Calculated properties

crystal & symmetry & theory & smallest splitting between the lowest and next conduction bands near the conduction band minimum [eV] & lightest principal electron mass [m0] & heaviest principal electron mass [m0] & splitting between the spin-up and spin-down conduction band minima [eV] & energy separation to the next conduction band at the CBM [eV] & minimum energy spacing between the highest and second-highest valence bands near the band edge [eV] \\
\hline
cadmium beryllium selenide Cd₃BeSe₄ & I4̄2m & r²SCAN+rVV10 & 1.64 & 0.14 & 0.15 & 0.00 & 1.71 & 0.00 \\